{"compound": "a-HfO₂ (6.7 OH/nm²)", "system": "reaction O-H* + MoCp2H2 → O-MoH(C5H5)2* + H2 (MoCp2H2 = bis(cyclopentadienyl)dihydridomolybdenum), 1.19 nm² surface unit cell, gas-phase pressure of 10 Pa", "method": "transition-state theory on r2SCAN+rVV10", "remark": "this method missed its lab check on sticking probabilities; one patch of a glass that a learned potential made; with estimated vibrations", "k_B T² d ln k/dT for the reaction from the adsorbed state at 250 °C [eV]": 2.16, "log10 of the first-order pre-exponential factor for reaction of the adsorbed species in s⁻¹ at 250 °C": 13.5, "log10[k(250 °C)/s⁻¹] for the adsorbed precursor state reacting": -7.3, "common logarithm of the rate coefficient for the reverse process (per second) at 250 °C": 3.2, "base-10 logarithm of the reactive sticking coefficient, 250 °C": -12.8}
{"compound": "bare (111) face of copper", "system": "bis(diethylamino)silane adsorbed on a full inhibitor layer of butanethiol (bound by BuSH → C4H9S* + ½ H2; 6.1 per nm²), less one molecule per cell,, A = 1.48 nm² per cell", "method": "transition-state theory on optB88-vdW//r2SCAN+rVV10", "remark": "not checked against measurements; with estimated vibrations", "log10 of the molecular desorption rate constant in s⁻¹ at 150 °C": 8.9, "log10 of the molecular desorption rate constant in s⁻¹ at 250 °C": 10.8, "log10 of the molecular desorption rate constant in s⁻¹ at 350 °C": 12.1}
{"compound": "OCH₃-terminated α-cristobalite SiO₂(101) (4.9 OCH₃/nm²)", "system": "reaction OMe* + RuO4 → RuO4(OMe)* (bound by one of its O in the place of that OMe), 1.63 nm² surface unit cell, gas-phase pressure of 10 Pa", "method": "transition-state theory on optB88-vdW//r2SCAN+rVV10", "remark": "r2SCAN+rVV10 missed its lab check on sticking probabilities; the product can fall back, so it assumes a further step that takes 1 s; with estimated vibrations", "base-10 logarithm of the per-site net rate in s⁻¹ at 150 °C, assuming no competing reactions": -21.0, "base-10 logarithm of the per-site net rate in s⁻¹ at 250 °C, assuming no competing reactions": -19.6, "base-10 logarithm of the per-site net rate in s⁻¹ at 350 °C, assuming no competing reactions": -18.6, "base-10 logarithm of the per-site net rate in s⁻¹ at 450 °C, assuming no competing reactions": -17.9}
{"compound": "TiN (100), bare", "system": "reaction [C8H17O3P]H* + MoCl5 → [C8H17O3P]MoCl4* + HCl at a full inhibitor layer of octylphosphonic acid (bound by OctPO3H2 → PC8H18O3* + ½ H2; 5.0 per nm²), A = 1.78 nm² per cell", "method": "r2SCAN+rVV10", "remark": "not checked against measurements; a higher saddle may lie on the way", "transition-state energy referenced to the reactants at infinite separation [eV]": -0.36}